We ran harmonic transition-state theory on rev-vdW-DF2 on AlHCl* dissociation to AlH* + Cl* at the (0001) surface of cobalt (remark: this method missed its lab check on barriers; the saddle is mainly another motion than the bond's breaking) and found that its 200 °C forward rate constant, log10(k/s⁻¹) is 12.2, its 300 °C forward rate constant, log10(k/s⁻¹) is 12.2, its 400 °C forward rate constant, log10(k/s⁻¹) is 12.2 and its common logarithm of the rate constant of the back reaction in s⁻¹ per site, at 300 °C and unit coverages is 10.3. When the reaction Si(CH3)3(N(C(CH3)(NCH3))(CH3))* → Si(CH3)2(N(C(CH3)(NCH3))(CH3))* + CH3* on Ru(0001) is calculated with harmonic transition-state theory on optB88-vdW//rev-vdW-DF2 (remark: the same calculation in rev-vdW-DF2 missed its lab check on barriers), the 200 °C forward rate constant, log10(k/s⁻¹) is 5.1, the 300 °C forward rate constant, log10(k/s⁻¹) is 6.4, the 400 °C forward rate constant, log10(k/s⁻¹) is 7.2, the common logarithm of the rate constant of the back reaction in s⁻¹ per site, at 300 °C and unit coverages is -2.7 and the log10 of the probability of reaction per surface impingement from the gas at 300 °C is 0.0.